| Crystal | Space group | Case | Method | Remark | Result | measured |
|---|---|---|---|---|---|---|
| CrFe4 | I4/mmm, tetragonal | - | DFT (PBEsol) | - | DOS within ~0.2 eV of E_F 0.892 states/eV per atom; spin polarization near the Fermi level 26.14 %; VRH shear modulus G 103.1 GPa; modulus of elasticity (Hill average) 268.0 GPa; C11 309.4 GPa; C12 178.1 GPa | - |
| TaW3 | Immm | -1% biaxial strain in the (001) plane | EAM (force field) | - | average volume per atom 16.1 Å³/atom | - |
| zincblende zinc monoselenide | F-43m, cubic | +0.75% uniaxial strain along [110] | DFT (PBEsol) | doubtful | orientationally averaged electronic relative permittivity ε_r,∞ 7.448; long-wavelength refractive index n_∞ averaged over polarisation directions 2.729 | unstrained ZnSe (F-43m): electronic permittivity = 6; unstrained ZnSe (cubic, F-43m): refractive index = 2.6 (single crystal, at 633 nm) |
| InAlAsSb | Pmm2 | - | r2SCAN meta-GGA | - | calculated direct band gap 0.559 eV | - |
| EuSi2 | I4/mmm | - | r2SCAN meta-GGA | - | lowest q = 0 optical phonon frequency ν_opt (minus sign if imaginary) 172.3 1/cm | - |
| W3Zn2CdIn6 | Fmmm | on the lattice of W3Zn2CdAl6 | PET-OMAD-S (machine-learned potential) | - | lowest q = 0 optical phonon frequency ν_opt (minus sign if imaginary) 62.96 1/cm | - |
| BiYO3 | R-3, rhombohedral | - | HSE06+D3(BJ) | without LO-TO splitting | top zone-centre optical mode 592 1/cm | - |
| Bi4P2S3 | P-3m1, trigonal | - | HSE06+D3 | without LO-TO splitting | top zone-centre optical mode 285 1/cm | - |